Ta3V2B6 (Cmmm)
functional: DFT-r2SCAN
volume per atom: 10 Å3/atom

defect chalcopyrite ZnGa2Se4 (I-4)
functional: DFT-r2SCAN
formation energy: -0.8 eV per atom

Dy3Fe6Ge5 (Immm)
functional: r²SCAN+DMFT at 600 K with a fixed double counting
remark: 4f levels left out
percentage of magnetic-ion-derived states at the poorer edge of the DMFT gap Eg, reported as 0 if Eg is zero or set by a wide band: 0.00 %

BaMg2S3 (010) (Immm)
functional: DFT-r2SCAN
surface energy σ: 0.5 J m-2